Calculated properties

We ran optB88-vdW//rev-vdW-DF2 on the reaction cyclo[CH(SiCl)CHCHCHCH]* → cyclo[CH(Si)CHCHCHCH]* + Cl* on Si/Ti-terminated Ti5Si3(0001) (remark: the same calculation in rev-vdW-DF2 missed its lab check; the program warned about an electronic state) and found that its activation energy from the adsorbed reactant is 0.01 eV.
When an O atom (neighbours Zn at 2.01 Å (which has 4 O), In at 2.03 Å (4 O), In at 2.17 Å (6 O), In at 2.23 Å (6 O); 3.92 Å from the defect) at an O vacancy (charge +2; the missing O was bonded to 3 In and 1 Zn; nearest metals In at 2.3 Å, Zn at 2.4 Å, In at 2.7 Å, In at 2.8 Å and In at 3.0 Å) in amorphous ternary oxide containing indium and zinc in a mole ratio of 2 to 1 (broadened by 1 eV, energy scale aligned to the experimental peak of ZnO) is calculated with LAK with a full core hole on r2SCAN geometries (remark: such values missed their lab check; a learned potential made the glass; includes a lasting rearrangement of the glass), the O K-edge absorption onset at a cross section of 0.25 Mb is 531.53 eV, the O K-edge absorption centroid position in the 528–548 eV window is 538.25 eV, the O K-edge NEXAFS peak position (1st of 3) is 534.7 eV, the O K-edge XAS peak position (peak 2 of 3) is 537.3 eV and the energy of the 3rd of 3 absorption maxima at the oxygen K edge is 541.1 eV.
When an N atom (in Cl4H3N2Si2; bonded to 2 H and N; donating an H bond to N) of the adsorbed product of the step N-Si(SiCl3)Cl2* + N2H4 → N-Si(SiCl3)Cl(NHNH2)* + HCl (earlier: Si2Cl6 binds at N-H and loses Cl as HCl; SiCl3 = trichlorosilyl) on β-Si3N4(0001) surface with 6.0 NH2 and 6.0 NH groups per nm² (adsorbed at a surface density of 0.67 × 10¹⁴ per cm²) is calculated with r2SCAN ΔSCF on r2SCAN+rVV10 geometries (remark: not checked against measurements; the product may have lower forms), the chemical shift ΔEb of the nitrogen 1s binding energy relative to nitrogen bonded to 2 hydrogen atoms and to nitrogen in N2H4 vapour is -1.66 eV, the initial-state contribution to the N 1s core-level shift relative to N bonded to 2 H and N in gas-phase N2H4 is 0.06 eV and the final-state contribution to the N 1s core-level shift relative to N bonded to 2 H and N in gas-phase N2H4 is -1.72 eV.
We ran optB86b-vdW on a 6-layer stack of WS2 in AbA CaC AbA CaC AbA BcB stacking (sites lettered from the bottom, anions in capitals) (remark: not checked against measurements) and found that its VBM relative to the vacuum level above is -5.391 eV and its E_CBM w.r.t. the vacuum above the top surface is -4.306 eV.
When a surface Ru atom (bonded to 2 H and 9 Ru; level with the adsorbate-free surface's top heavy atom) beside reacted SiH2(NEt2)2 (turned into C8H23N2Si (with H from the slab, on Ru)) on Ru(0001) slab with H adatoms in threefold fcc sites at full monolayer coverage (adsorbed at a surface density of 0.63 × 10¹⁴ per cm²) is calculated with PBEsol ΔSCF on r2SCAN+rVV10 geometries (remark: its lab check passed, but had no case like this; other products may be lower), the EB(Ru 3d5/2) (EF = 0, calibrated to one experimental line) is 279.67 eV and the Ru 3d5/2 binding energy shift relative to the substrate peak is -0.32 eV.
We ran HSE06 on a vacancy–Cu defect pair (V_O–Cu_Zn) in ZnO (total spin moment of 1 μB in the +2 charge state and 0 μB in the +1 charge state) (remark: such barriers missed their lab check, and real ones can be far lower) and found that its classical activation energy for electron capture at charge +2, from the CC diagram is 0.01 eV, its Marcus barrier for electron capture in charge state +2 is 0.00 eV and its Eb (Marcus), hole capture, q = +1 is 0.18 eV.
When Ni on La's site in hexagonal La2O3 in P-3m1 (charge +1, spin 2, about Cs symmetry, nucleus: La with 7 O at 2.37 to 2.76 Å, 3.93 Å from the atom with the most spin, mean of 2 alike) is calculated with HSE06 (remark: a lower, rearranged state exists), the atomic spin population (Voronoi partitioning) is 0.004 electrons, the p-projected spin magnetization within the atom's PAW sphere is 0.001 electrons, the d-projected spin magnetization within the atom's PAW sphere is 0.001 electrons and the f-projected spin magnetization within the atom's PAW sphere is 0.001 electrons.
We ran PBEsol ΔSCF on r2SCAN+rVV10 geometries on a Si atom (in Cl2HSi; bonded to H and 2 Cl, and to O of the surface) of reacted SiHCl3 (split into Cl2HSi (on Cu and O) and Cl (on Cu)) on bare (111) face of Cu2O (adsorbed at a surface density of 0.81 × 10¹⁴ per cm²) (remark: its lab check passed, but had no case like this; another termination may be more stable; the surface is metastable, as it has a lower form; includes a rearrangement of the slab; other products may be lower; less sure, as electrons probably drifted into a level that the hole pulls down) and found that its Si 2p3/2 BE (vs. E_vac of the adsorbate-free surface, one-point calibration to experiment) is 107.88 eV.
We ran r2SCAN ΔSCF on an O atom (neighbours Ga at 1.78 Å (which has 4 O), In at 2.04 Å (5 O), In at 2.13 Å (5 O)) in amorphous 1:3:2 indium-gallium-zinc oxide (defect-free, melt-quenched sample 8) (remark: not checked against measurements; a learned potential made the glass) and found that its EB(O 1s) − ⟨EB(O 1s, defect-free film)⟩ is -0.46 eV.
When a vacancy–Al defect pair (V_O–Al_Zr) in m-ZrO2 (charge +2, spin 1/2, on the O site with 3 Zr at a mean 2.09 Å, about C1 symmetry, nucleus: O with 3 Zr at 2.02 to 2.23 Å, 2.58 Å from the atom with the most spin) is calculated with HSE06, the isotropic hyperfine parameter a for ¹⁷O is -14.9 MHz, the uniaxial hyperfine constant b of the oxygen-17 nucleus (A∥ = a + 2b) is -9.14 MHz, the ¹⁷O NQCC is -1.15 MHz, the quadrupolar asymmetry parameter ηQ is 0.72, the atomic spin population (Voronoi partitioning) is 0.051 electrons and the s-projected spin magnetization within the atom's PAW sphere is 0.002 electrons.
When the Ni interstitial (Ni_i) in α-Al2O3 in R-3c (charge +1, spin 1/2, about Ci symmetry, nucleus: Al with 6 O at 1.83 to 1.99 Å, 3.7 Å from the atom with the most spin, mean of 2 alike) is calculated with PBEsol on HSE06 geometries (remark: the isotropic part lacks core polarization), the ²⁷Al isotropic hyperfine coupling constant is -2.06 MHz and the axial part b of the aluminum-27 hyperfine interaction (A∥ = A_iso + 2b) is 0.33 MHz.
We ran LC-ωPBE-D3(BJ)/SMD//B3LYP-D4 on the aqueous oxidation of the Si-H bond of Si(SiH3)(SnH3)(OH)-H (a cluster model of SiGeSn) by H2O2 (3 further explicit waters, etchant at 1 mol/L, one-step oxidation) (remark: this method missed its lab check; a lower path may exist) and found that its Gibbs free energy barrier at 25 °C (largest rise from the reactants or any preceding minimum) is 155.3 kJ/mol and its lg(k/s⁻¹) per bond from Eyring theory at 25 °C and c(etchant) = 1 mol/L is -14.4.